formula, symmetry, case, theory, result, experimental value
HfWSe₄, Cm, "two-dimensional (2D) nanosheet, layer number N = 1", rev-vdW-DF2, cleavage energy 0.37 J/m², -
cerium arsenide (CeAs), Fm-3m, "V(Ce)[0] center, 32-atom supercell, As-rich conditions", PBEsol, formation energy 1.90 eV, -
La₂ZnP₂Te, P-6m2, "(11-20) surface, 4.6 Å thick", PBE, ionization energy 4.81 eV, -
GaIn₂P₂Sb, P3m1, "(11-20) surface, 4.3 Å thick", PBE, mean distance to the nearest neighbour 2.484 Å; distance between the film's outermost nuclei 3.292 Å; shortest distance between two atoms 2.318 Å, -
AlTaTiC, P6₃mc, "V(Ti)[0] center, simulation box of 32 atoms", r²SCAN+D3(BJ)-ATM, density of states within about 0.4 eV of the Fermi level 0.334 states/eV per atom, -
MoTaS₄, Pm, "two-dimensional (2D) nanosheet, 2-layer-thick film", PBE+D3(BJ), mean distance to the nearest neighbour 2.424 Å; height between the outermost atoms 9.054 Å; mean spacing of the layers 5.908 Å, -
ordered W₀.₅Mo₀.₅GeSi, P4mm, "V(Ge)[0] center (next to 1 Mo, 5 Si and 4 W), 24-atom supercell, referenced to the pure elements", PET-OMAD-S (machine-learned potential), formation energy 1.92 eV, -
AlB2-type zirconium diboride, P6/mmm, "(11-20) surface, 6.3 Å thick", RPBE, work function 3.55 eV, "ZrB2 (P6/mmm): work function 3.7 eV (probably effective work function, thermionic emission)"